With HSE06+D3, we obtain for a 2D slab of BiSb3S3Te3 (Pm) (2 layers) a theoretical smallest direct gap of 0.930 eV.
Calculations on the (101) surface of Mn2GeSe4 (I-42m) (5.1 Å film) with MGGAC (remark: not the ground state) yield a net magnetic moment of 1.43 μB per atom.
With r2SCAN+rVV10, we obtain for CaC2-type YC2 (001) (15.4 Å film) a surface energy of 1.35 J/m².
Calculations on a neutral Hf-on-Sn antisite in a sheet of Hf2SnSe6 (36-atom cell, from the pure elements) with r2SCAN yield a formation energy of -3.83 eV.